[r2SCAN-D4/SMD//B3LYP-D4] hydrolysis of the Si–H bond of the silicon cluster model Si(SiH3)3-H in water, in neat water with 2 additional explicit waters, direct route without adduct formation (remark: this method missed its lab check): G(reactant complex) − G(separated reactants) at 25 °C = 24.3 kJ mol⁻¹, Gibbs free energy of activation for Si–O bond formation, Si–H bond cleavage and 3 H transfers at 25 °C relative to the separated reactants = 131.6 kJ mol⁻¹, G_rel of the product complex (25 °C, reference: infinitely separated reactants) = -24.8 kJ mol⁻¹
[RPBE//rev-vdW-DF2] Al(CH3CH(CH2)CH3)Cp adsorbed on Al/Cu-terminated η2-CuAl(001) (axes b < c < a) (remark: the same calculation in rev-vdW-DF2 missed its lab check): energy of formation from Al(s), CH4(g) and H2(g) = 9.82 eV
[rev-vdW-DF2] SiI3CH3(ads) → SiI2CH3(ads) + I(ads) on C54-TiSi2(131) (Si/Ti termination, a < b < c) (remark: this method missed its lab check; an adsorbate has partly split; it probably has a faster way to split; further bonds break past the saddle): activation energy from the adsorbed reactant = 0.01 eV
[r2SCAN ΔSCF] amorphous InGaZnO4, O atom (neighbours In at 2.07 Å (which has 5 O), Zn at 2.08 Å (4 O), In at 2.12 Å (5 O); 2.0 Å from the defect) at an O vacancy with one H 3.5 Å away (charge -1; as H on metal; the missing O was bonded to 3 In and 1 Zn; the metals nearest to the vacant site are Zn at 1.5 Å, Zn at 1.7 Å, Zn at 1.8 Å, Zn at 2.4 Å and Zn at 3.2 Å) (remark: not checked against measurements; a learned potential made the glass; metals trap two of the electrons, and in HSE06 such forms are almost never as stable as charge +1; includes a lasting rearrangement of the glass; without the cell's charged background, about 0.2 eV higher per unit of positive charge): O 1s binding energy relative to the average for oxygen in the defect-free film = -1.22 eV
[HSE06 ΔSCF on r2SCAN+rVV10 geometries] β-Si3N4(0001) with 6.0 NH2 and 6.0 NH per nm², C atom (in C4H12N2Si; bonded to 2 H and N) of the adsorbed product of the step N-SiH(NMe2)2* + H → N-SiH(NMe2)(NMeCH2)* + H2 (earlier: SiH(NMe2)3 binds at N-H and loses NMe2 as HNMe2), coverage 0.67 per nm² (remark: its lab check passed, but had no case like this; the product may have lower forms; less sure, as electrons probably drifted into a level that the hole pulls down; about the mean of a spin-split line): C 1s binding energy (referenced to the vacuum level of the adsorbate-free surface, calibrated to one measured line) = 288.82 eV
[rev-vdW-DF2//r2SCAN+rVV10] H-saturated Si(100)-2×1 (two H per dimer, one on each Si), reaction Si-H* + SiH3(NiPr2) → Si-NiPr2* + SiH4 (ligand's swap with surface hydrogen), simulation cell of area 1.18 nm² (remark: not checked against measurements): ΔE_ads of the pre-reaction complex (negative when bound) = -0.49 eV, E(separated products) − E(separated reactants) = 0.32 eV, reaction energy from separated reactants to separated products at the most favorable site found = -0.35 eV, ΔE (separated reactants → adsorbed products, before desorption) = 0.10 eV, volatile by-product desorption energy = 0.22 eV
[DD-r2SCAN + one-dimensional multiphonon theory with HSE06 coupling] MgO (Fm-3m), Pd dopant on a Mg site, N↑ − N↓ equivalent to 0 μB at q = +2 and 1 μB at q = +1 (remark: the carrier changes its orbital on the way; other routes probably dominate; such values missed their lab check badly, and real capture can be far faster): direct non-radiative multiphonon capture cross-section for holes at 300 K, defect initially in charge state +1 = 3.4e-24 cm²
[r2SCAN-D4//ωB97X-D3(BJ)] gas-phase formation of RuHCl3 and SiH3SiH2Cl from RuCl4 and Si2H6 via ligand exchange (remark: not checked against measurements; a ground state's spin is unsure): ΔHr(T = 298 K) = -55.4 kJ mol⁻¹
[r2SCAN on r2SCAN+rVV10 geometries] clean Ta(110) surface, surface Ta atom (bonded to 10 Ta, and to Cl of the adsorbate; level with the adsorbate-free surface's top heavy atom; one of 3 alike) beside reacted SiMe3Cl (split into C3H9Si (on Ta) and Cl (on Ta)), adsorbate coverage of 0.81 per nm² (remark: other products may be lower): Ta Bader charge (ground state) = 0.10 e, Bader charge of Ta with the core hole (hole charge included) = -0.59 e
[r2SCAN+rVV10] Si0.5Ge0.5(100), with OH on each dimer's Si and H on its Ge, on alternate sides of the row, C atom (in C5H2F6O2; bonded to O and 2 C, and to Ge of the surface) of reacted hexafluoroacetylacetone (enol) (inserted into a surface Ge-Si bond), coverage 0.82 per nm² (remark: one random arrangement of the alloy; other products may be lower): bonded C–O distance = 1.42 Å, lower end of the C–C bond-length range = 1.50 Å, length of the longest carbon–carbon bond = 1.53 Å, C–Ge bond length to the surface = 2.06 Å, height above the topmost non-hydrogen atom of the adsorbate-free surface = 0.2 Å
[HSE06-D3(BJ)//r2SCAN+rVV10] germanium (100)-(2×1) with a single iodine on each dimer atom, etch step (*Ge)2(*GeI)GeI + H2O(g) → (*Ge)2GeI(OH) + *GeHI (H2O breaking the Ge-Ge dimer bond), cell area 1.28 nm² (remark: r2SCAN+rVV10 missed its lab check on barriers): activation barrier relative to the adsorbed state = 2.22 eV, TS energy relative to separated reactants = 2.01 eV, reverse reaction barrier = 0.80 eV
[ωB97M-V/C-PCM//B3LYP-D4] the aqueous cleavage of the Si-H bond of SiH(OH)2-H by HF2⁻, 3 further explicit waters, etchant at 1 mol/L, associative path (remark: this method missed its lab check): G(reactant complex) − G(separated reactants) at 25 °C = 7.1 kJ mol⁻¹, ΔG‡(TS1) vs. separated reactants (Si–F formation, 25 °C) = 38.5 kJ mol⁻¹, Gibbs free energy of the intermediate (adduct) relative to the separated reactants at 25 °C = 21.6 kJ mol⁻¹, G(TS2) − G(separated reactants) for the Si–H bond-breaking and H-transfer step at 25 °C = 52.5 kJ mol⁻¹, G_rel of the product complex (25 °C, reference: infinitely separated reactants) = -94.1 kJ mol⁻¹
[LC-ωPBE-D3(BJ)/SMD//B3LYP-D4] the aqueous oxidation of the Si-C bond of Si(OH)F2-CH2SiH3 (a cluster model of SiC or SiCO) by H2SO5, 3 further explicit waters, etchant at 1 mol/L, its parts already together, multistep oxidation (remark: this method missed its lab check): G(reactant complex) − G(separated reactants) at 25 °C = 21.0 kJ mol⁻¹, Gibbs free energy of the intermediate (adduct) relative to the separated reactants at 25 °C = 65.0 kJ mol⁻¹, relative Gibbs free energy of transition state 2 vs. separated reactants, C–O bond forming, Si–C and O–O bonds breaking and H transfer, at 25 °C = 151.8 kJ mol⁻¹, G_rel of the product complex (25 °C, reference: infinitely separated reactants) = -304.0 kJ mol⁻¹
[RPBE] a single W adatom on Al(111) with Mg in a quarter of its top layer (remark: not checked against measurements; the adatom is metastable, as it's lower once it enters or rearranges the surface; functionals disagree on its spin; the added element's arrangement is assumed): ΔE_hop, easy direction = 0.571 eV, Ea for exchange with a surface atom = 0.144 eV
[r2SCAN+rVV10] hydroxyl-covered monoclinic HfO2(001) with a bridging OH density of 7.6 × 10¹⁴ cm⁻², surface Hf atom (bonded to 6 O, and to N of the adsorbate; 1.0 Å below the adsorbate-free surface's top heavy atom) beside reacted HfCp(NMe2)3 (turned into C11H24HfN3 (with H from the slab, on Hf and O)), adsorbate coverage of 0.95 per nm² (remark: other products may be lower): min. Hf-O bond distance = 2.07 Å, longest Hf-O bond distance = 2.23 Å, substrate–adsorbate bond distance d(Hf–N) = 2.48 Å
[RPBE ΔSCF on r2SCAN+rVV10 geometries] Ru(0001)-(2×2) with 0.25 ML of O in hcp sites, Si atom (bonded to 4 Br, and to O of the surface) of intact adsorbed SiBr4, adsorbate coverage of 0.99 per nm² (remark: not checked against measurements; at best metastable, as a reacted form is lower): work-function-corrected Si 2p3/2 binding energy shift vs. Si with 4 bonded Br neighbours in SiBr4 vapour (Φ of the adsorbate-free surface added) = -2.33 eV